Calculated properties

Formula, Symmetry, Case, Method, Remark, Computed band gap [eV]
thortveitite-type Sc₂Si₂O₇, -, (001) plane strained biaxially by -2.4%, DD-r²SCANH, -, 8.15
intermetallic BaMgPd₂, R3̄m, -, PBEsol, -, 0.00
AgCuTlInTe₄, I4̄, -, HSE06, -, 0.22
intermetallic TiCrRu₂Ir₄, P4/mmm, -, PBEsol, -, 0.00
intermetallic Pd₄Au, Immm, -, HSEsol, -, 0.00
intermetallic YScSn₂, Pm, -, PBEsol, -, 0.00
lead gold iodide (Pb₂AuI₇), P1̄, -, RS-DDH, -, 1.67
BaCu₂TiS₃Se, P1, -, AM05, -, 0.88
intermetallic LaScCu₂, Fm3̄m, -, PBEsol+SOC, -, 0.00
tantalum niobium antimonide (Ta₂NbSb), P4₂/mmc, -, optB88-vdW, -, 0.00
magnesium zinc sulfide (MgZn₂S₃), P3m1, -, HSE06@PBE, -, 3.53
intermetallic SrMnSn, P4/nmm, -, r2SCAN, not the ground state, 0.00